DFT results

* TaBr4 + HBr abstraction channel of the gas-phase H + TaBr5 reaction: transition-state theory with Eckart tunneling on ωB97M-V//ωB97X-D3(BJ) (remark: not checked against measurements; strong spin-orbit coupling is left out) log10 of the reaction probability per collision (100 °C, high-pressure limit) -3.5, log10 of the reaction probability per collision (200 °C, high-pressure limit) -3.1, log10 of the reaction probability per collision (300 °C, high-pressure limit) -2.8, log10 of the reaction probability per collision (400 °C, high-pressure limit) -2.6
* the gas-phase oxygen transfer Pt(CH3)2 + N2O → PtO(CH3)2 + N2: transition-state theory with Eckart tunneling on ωB97M-V//ωB97X-D3(BJ) (remark: this method missed its lab check on rates) log10 of the reaction probability per collision (100 °C, high-pressure limit) -18.3, log10 of the reaction probability per collision (200 °C, high-pressure limit) -15.1, log10 of the reaction probability per collision (300 °C, high-pressure limit) -13.1, log10 of the reaction probability per collision (400 °C, high-pressure limit) -11.6
* bare (100) face of TiN, reaction RuCp2 → C10H9Ru* + H* (by C-H scission, on the surface's metal atoms; RuCp2 = bis(cyclopentadienyl)ruthenium) at a full inhibitor layer of trimethoxy(propyl)silane (bound by Si(nPr)(OMe)3 → SiC5H13O2* + CH3O*; 1.7 per nm²), 1.78 nm² surface unit cell, gas-phase pressure of 10 Pa: transition-state theory on r2SCAN+rVV10 (remark: not checked against measurements; no saddle was found; the products lie above the transition state; with estimated vibrations) log10 of the reaction probability per collision (250 °C) -19.7
* NH2/NH-terminated amorphous Si3N4 (4.3 NH2/nm², 4.3 NH/nm²), reaction N-H* + Hf(OiPr)4 → N-Hf(OiPr)3* + iPrOH (Hf(OiPr)4 = tetraisopropoxohafnium) at a full inhibitor layer of acetylacetone (enol) (bound by Hacac + NH2* → C5H7O2* + NH3; 3.4 per nm²), 1.16 nm² surface unit cell, gas-phase pressure of 10 Pa: transition-state theory on r2SCAN+rVV10 (remark: not checked against measurements; from a constrained structure, not a true saddle; its edge-sharing tetrahedra may be unusually reactive; one patch of a glass that a learned potential made; the slab has a lower form; with estimated vibrations) log10 of the reaction probability per collision (250 °C) -48.7
* clean W(110), reaction Mo(PhEt)2 → C16H19Mo* + H* (by C-H scission; Mo(PhEt)2 = bis(ethylbenzene)molybdenum) at a full inhibitor layer of bis(dimethylamino)dimethylsilane (bound by SiMe2(NMe2)2 → SiC4H12N* + C2H6N*; 1.3 per nm²), 1.48 nm² surface unit cell, gas-phase pressure of 10 Pa: transition-state theory on rev-vdW-DF2//r2SCAN+rVV10 (remark: not checked against measurements; a structure isn't fully relaxed; the inhibitors move aside, over an unknown barrier; with estimated vibrations) log10 of the reaction probability per collision (250 °C) -10.9
* protonolysis reaction TiF4(g) + HCl(g) → TiClF3(g) + HF(g): transition-state theory with Eckart tunneling on ωB97M-V//ωB97X-D3(BJ) (remark: this method missed its lab check on rates) log10 of the reaction probability per collision (100 °C, high-pressure limit) -10.8, log10 of the reaction probability per collision (200 °C, high-pressure limit) -9.3, log10 of the reaction probability per collision (300 °C, high-pressure limit) -8.2, log10 of the reaction probability per collision (400 °C, high-pressure limit) -7.5
* gas-phase ligand-exchange reaction Rh(CH2CHCH2)(CO)2 + AlH3 → RhH(CO)2 + AlH2(CH2CHCH2): transition-state theory with Eckart tunneling on ωB97M-V//ωB97X-D3(BJ) (remark: not checked against measurements; in ωB97M-V at 300 °C it's limited by the products' separation, so only an upper bound; overstated, as the saddle lies below the reactants) log10 of the reaction probability per collision (100 °C, high-pressure limit) -9.8, log10 of the reaction probability per collision (200 °C, high-pressure limit) -7.2, log10 of the reaction probability per collision (300 °C, high-pressure limit) -5.5, log10 of the reaction probability per collision (400 °C, high-pressure limit) -4.3
* gas-phase abstraction Pt(MeCp)(CH3)3 + CH3 → Pt(MeCp)(CH2)(CH3)2 + CH4: transition-state theory with Eckart tunneling on ωB97M-V//ωB97X-D3(BJ) (remark: not checked against measurements) log10 of the reaction probability per collision (100 °C, high-pressure limit) -10.2, log10 of the reaction probability per collision (200 °C, high-pressure limit) -9.2, log10 of the reaction probability per collision (300 °C, high-pressure limit) -8.5, log10 of the reaction probability per collision (400 °C, high-pressure limit) -7.9